| Formula | Symmetry | System | Method | Remark | Result | lab value |
|---|---|---|---|---|---|---|
| MnTiCa₂O₆ | P4/mmm | - | PET-OMat-S (machine-learned potential) | not the ground state | K0 156 GPa | - |
| Zn₂Mg₅O₇ | R3̄m | -0.75% uniaxial deformation along [112̄0] | CHGNet 0.3.0 (machine-learned potential) | - | strain energy 0.308 meV/atom; σ (uniaxial, tension positive) -1.365 GPa | - |
| Al₃B₂As₅ | R3m | - | PET-OMat-S (machine-learned potential) | - | volume per atom 20 A^3/atom | - |
| SnMgO₂ | Amm2 | - | r2SCAN | doubtful: it includes the strain energy of another functional's geometry | E_f -1.9 eV per atom | - |
| Cr₂Y₂O₃S₃ | P4̄m2 | - | PBEsol | - | mean density of states in a window of roughly ±0.2 eV centred on EF 0.357 states/eV per atom; spin polarisation near the Fermi level 92.25 %; largest local spin magnetic moment μ_spin 2.619 μ_B | - |
| Nb₂Cr₂ZrN₅ | Imm2 | - | r2SCAN | not the ground state; doubtful: it includes the strain energy of another functional's geometry | E_f -1.1 eV per atom | - |
| In₂CdSe₂Te₂ | C2 | -1.5% uniaxial deformation along [100] | PBEsol+D3(BJ) | - | direction-averaged hole mass mh (harmonic mean) 0.116 m0; strain energy 1.325 meV/atom; σ (uniaxial, tension positive) -0.955 GPa | - |
| Nb3VSe8 | P3m1 | - | r2SCAN | doubtful: it includes the strain energy of another functional's geometry | E_f -0.9 eV per atom | - |
| 15R-ZnS | - | - | PBE+D3(BJ) | doubtful: it includes the strain energy of another functional's geometry | E_f -0.9 eV per atom | ZnS (zinc blende, F-43m): formation enthalpy -203 kJ/mol (298 K) |
| SrCaZrTiO6 | P4/n | -1.2% uniaxial strain along [110] | PET-OMat-S (machine-learned potential) | - | strain energy 1.447 meV/atom; σ (uniaxial, tension positive) -3.013 GPa | - |
| Ti5CN4 | I4/m | +1.6% biaxial strain in the (001) plane | PBEsol | - | mean density of states in a window of roughly ±0.2 eV centred on EF 0.385 states/eV per atom; strain energy 9.150 meV/atom; avg. in-plane stress (+ = tension) 9.734 GPa | - |
| Sr₃SeTe₂ | P6̄m2 | - | r2SCAN | - | average electron effective mass 0.52 m0 | - |
| ordered Cd₀.₅Mg₀.₅SnO₃ | R3 | -1.2% (112̄0) biaxial strain | PBE | - | calculated direct band gap 1.771 eV | - |
| PdTe2 | P-3m1 | -2% biaxial strain in the (0001) plane | WC | - | mean density of states in a window of roughly ±0.2 eV centred on EF 0.484 states/eV per atom | - |
| LiCu | R-3m | - | PBE | - | volume per atom 13 A^3/atom | - |
| LuYO₃ | P3m1 | - | PBE | - | lowest zone-center optical phonon frequency (negative if imaginary) 113.6 cm-1; average ε∞ 4.472; mean long-wavelength refractive index 2.115; birefringence Δn (ne − no) -0.044 | - |